## BiHfTi [Pnma, no. 62], neutral Bi on the Hf site (BiHf), 24-atom cell, μi = μi(pure element)
HSE06 results
remark: doubtful: it includes the strain energy of another functional's geometry
defect formation enthalpy ΔHf: 2.33 eV

## Ag6AlMg [P-6m2, no. 187], neutral Ag vacancy (VAg) (site 1 of 2), 24-atom cell, μi = μi(pure element)
HSE06 results
remark: doubtful: it includes the strain energy of another functional's geometry
defect formation enthalpy ΔHf: 0.73 eV

## CsCl-type PdYb, neutral Pd on the Yb site (PdYb), 32-atom simulation cell, Pd-rich chemical potentials
PBEsol results
defect formation enthalpy ΔHf: -0.37 eV

## Ta8Nb2C5 [P-1], neutral Ta-on-Nb antisite, 30-atom cell, from the pure elements
r2SCAN results
defect formation enthalpy ΔHf: -0.16 eV